Computed values

4H-SiC (space group P63mc), Mg on Si's site next to P on Si's site, 4H polytype, charge 0, spin 1/2, on the quasi-cubic site of Si and the quasi-cubic site of Si, about C1 symmetry, nucleus: Mg with 4 C at 2.06 to 2.19 Å, part of the defect, 2.19 Å from the atom with the most spin by HSE06 hybrid DFT (remark: the isotropic part lacks core polarization) => ²⁵Mg principal hyperfine coupling constant of smallest magnitude -0.90 MHz, ²⁵Mg HFC principal component A_ii (middle in magnitude) 8.76 MHz, ²⁵Mg HFC principal component A_ii (largest in magnitude) 8.78 MHz
alpha-Al2O3, carbon–magnesium defect pair (C_Al–Mg_Al), charge +1, spin 1/2, about C1 symmetry, nucleus: Mg with 6 O at 1.94 to 2.27 Å, part of the defect, 1.96 Å from the atom with the most spin by HSE06 hybrid DFT (remark: the isotropic part lacks core polarization) => ²⁵Mg principal hyperfine coupling constant of smallest magnitude 2.18 MHz, ²⁵Mg HFC principal component A_ii (middle in magnitude) 3.12 MHz, ²⁵Mg HFC principal component A_ii (largest in magnitude) 3.19 MHz